First-principles data

| Formula | Space group | System | Functional | Remark | Result |
|---|---|---|---|---|---|
| NaGeI3 | P21/m | - | GGA-PBE | doubtful | hole mass (harmonic mean over directions) 1.382 m_e |
| ordered Ge0.25Si0.75O2 | P3 | +1.6% uniaxial strain along [0001], other dimensions held | PBE+D3(BJ) | - | hole mass (harmonic mean over directions) 1.931 m_e |
| LuGaAl2O6 | R3 | +2.4% biaxial strain in the (10-10) plane | GGA-PBE | doubtful | hole mass (harmonic mean over directions) 2.696 m_e; energy relative to the unstrained cell 10.46 meV/atom |
| ordered W0.25Mo0.75S3 | Pm | - | DFT-LDA | - | hole mass (harmonic mean over directions) 1.044 m_e |
| InGaO3 | Cm | -3% biaxial strain in the (100) plane | GGA-PBE | doubtful | hole mass (harmonic mean over directions) 2.323 m_e |
| BGaAl2Sb4 | Cm | - | r²SCAN | doubtful: the gap is so narrow that the bands may be inverted | hole mass (harmonic mean over directions) 0.132 m_e |
| ordered Al2BiAs0.5Sb0.5 | P-42m | - | r²SCAN | - | hole mass (harmonic mean over directions) 0.124 m_e; shear modulus (Hill average) 31.65 GPa; Young's modulus (Hill average) 79.43 GPa; elastic constant C11 83.11 GPa; elastic constant C12 39.74 GPa |
| SnGe3SeTe3 | Cm | +2% biaxial strain in the (001) plane, other dimensions held | GGA-PBE | - | hole mass (harmonic mean over directions) 0.302 m_e; energy relative to the unstrained cell 6.150 meV/atom; mean in-plane stress, positive in tension 1.736 GPa |